Task: estimate the r2SCAN with HSE06 band edges result for Crᵢ in B₄C (space group #8) (remark: a lower state may be missing; such peaks were too low in GaN).
Answer: E_em (radiative e⁻ capture, initial charge +1) 1.94 eV

Q: What does r2SCAN with HSE06 band edges give for H_N in β-Si₃N₄ (Wyckoff 2c, CN = 3 (Si), d_avg = 1.73 Å) (remark: such peaks were too low in GaN)?
A: The E_em (radiative e⁻ capture, initial charge +2) is 2.36 eV.

Q: What does r2SCAN with HSE06 band edges + a polaron self-interaction correction give for Mgᵢ in monoclinic HfO₂ (remark: the carriers may be the host's own; a lower state may be missing; such peaks were too low in GaN)?
A: The peak emission energy E_em for hole capture at charge +1 (if radiative) is 3.92 eV.

Q: What does r2SCAN with HSE06 band edges give for Au on Ga's site in wurtzite GaN (space group P63mc) (remark: such peaks were too low in GaN)?
A: The peak emission energy E_em for hole capture at charge -1 (if radiative) is 1.31 eV.

Task: estimate the r2SCAN+rVV10 with HSE06 band edges result for Sb_Se in GeAsSe (space group #52) (remark: such peaks were too low in GaN; this method missed its lab check on levels).
Answer: peak emission energy E_em for hole capture at charge -1 (if radiative) 1.22 eV

Q: What does r2SCAN with HSE06 band edges + a polaron self-interaction correction give for Al_Zr in HfZrO₄ (space group #2) (atomically ordered alloy) (remark: a charge may not be stable; such peaks were too low in GaN; this method missed its lab check on levels)?
A: The E_em (radiative e⁻ capture, initial charge 0) is 2.89 eV.

Task: estimate the r2SCAN with HSE06 band edges result for W_Ga in ZB GaAs (remark: such peaks were too low in GaN).
Answer: peak emission energy E_em for hole capture at charge 0 (if radiative) 0.80 eV

Task: estimate the r2SCAN with HSE06 band edges result for interstitial Mn in monoclinic ZrO2 (space group P21/c) (remark: a lower state may be missing; such peaks were too low in GaN).
Answer: E_em (radiative e⁻ capture, initial charge +3) 1.92 eV